First-principles data

Formula; Symmetry; Case; Functional; Remark; Result
Ca5As4P4; C2/m; -; PET-OMAD-S (machine-learned potential); -; bulk modulus B_0 49 GPa
NaIO3; Pnma; (100) slab, d_slab = 6.4 Å; HSEsol; -; calculated E_g 5.15 eV
SnGeSi4; P3m1; neutral germanium vacancy (V_Ge) (next to 1 Ge and 3 Si), 36-atom host supercell; r2SCAN; -; D(E) averaged from about 0.4 eV below to about 0.4 eV above E_F 0.159 states/eV per atom
YGa3Al2; P-3m1; (11-20) slab, d_slab = 6.8 Å; r2SCAN; -; "avg. NN distance r_NN 2.711 Å; film thickness measured between the outermost atomic centers 4.605 Å; smallest interatomic separation 2.607 Å"
Sc5Te8; C2/m; P substituting for Te (site 2 of 3), 1 in 16; r2SCAN; -; D(E) averaged from about 0.4 eV below to about 0.4 eV above E_F 0.364 states/eV per atom
CdZn2HgSe4; I-4; -; LDA; -; bulk modulus B_0 66 GPa
Y3AlN; Pm-3m; aluminum-site cobalt (Co_Al), 1 in every 7 substituted; r2SCAN; -; "D(E) averaged from about 0.4 eV below to about 0.4 eV above E_F 0.398 states/eV per atom; spin polarisation in the vicinity of the Fermi level -3.18 %; total magnetic moment per cell 1.581 μ_B; largest local spin magnetic moment μ_spin 2.089 μ_B"
CdHg2SeTe2; I-4m2; Al substituting for Cd, 1 in 5; LDA; doubtful: it includes the strain energy of another functional's geometry; energy of substitution 0.01 eV
Rb2Li2PbO4; C2/m; (010) slab, d_slab = 3.4 Å; HISS; -; calculated min. direct gap 3.798 eV
Ba2SrMgSi2; Pmc21; -; GW (G₀W₀@r²SCAN); -; calculated E_g 0.47 eV
Y6GeTe3Se2; C2/m; (010) slab, d_slab = 12.4 Å; SevenNet-0 (machine-learned potential); -; surface energy 0.58 J m⁻²
Nb8In; I4/mmm; (110) slab, d_slab = 13.9 Å; HSE06; -; workfunction 4.50 eV
MnRu2Al5; I4/mmm; -; PBEsol; -; "D(E) averaged from about 0.4 eV below to about 0.4 eV above E_F 0.505 states/eV per atom; spin polarisation in the vicinity of the Fermi level -59.16 %; largest local spin magnetic moment μ_spin 1.598 μ_B; alloy formation enthalpy from the P4/mmm parent compounds Mn3Al5 and Ru3Al5 21.36 meV/atom"
Y6AsN2S2; C2/m; Ti substituting for Y (site 1 of 2), 1 in 24; r2SCAN; -; D(E) averaged from about 0.4 eV below to about 0.4 eV above E_F 0.392 states/eV per atom
BiSbTe3; C2/m; -; PBEsol; -; D(E) averaged from about 0.4 eV below to about 0.4 eV above E_F 0.280 states/eV per atom
Bi2OSF2; Pmc21; bismuth-site tin (Sn_Bi) (7-fold site), 1 in every 8 substituted; r2SCAN; -; "total magnetic moment per cell 1 μ_B; largest local spin magnetic moment μ_spin 0.162 μ_B"
Pt4PdNi5; P4/mmm; (110) slab, d_slab = 7.6 Å; HSE06; doubtful: it includes the strain energy of another functional's geometry; surface energy 1.72 J m⁻²
Hf8B3C5; I4/mmm; -; MACE-MPA-0 (machine-learned potential); -; formation enthalpy -0.76 eV/atom
In5AlAs2Sb4; P1; -; r2SCAN; -; "unit-cell edge length a 4.482 Å; length of lattice vector b 8.986 Å; cell length c 10.03 Å"
Zr4TaS10; C2/m; -; HSE06+D3(BJ); doubtful: it includes the strain energy of another functional's geometry; formation enthalpy -1.70 eV/atom
TiVO3; R-3; Sn substituting for Ti, 1 in 8; PBEsol; -; "total magnetic moment per cell 0.000 μ_B; largest local spin magnetic moment μ_spin 1.596 μ_B"
MgSc5Pt4; P4/mmm; (110) slab, d_slab = 9.4 Å; r2SCAN; doubtful; D(E) averaged from about 0.2 eV below to about 0.2 eV above E_F 0.622 states/eV per atom
ordered ZnS0.25Te0.75; I-42m; (100) slab, d_slab = 14.7 Å; PBEsol+D3; -; valence band maximum below the vacuum level 4.67 eV
VSe2; Cmce; two-dimensional structure, N = 4 layers; rVV10; -; magnetic moment 0.32 μB/atom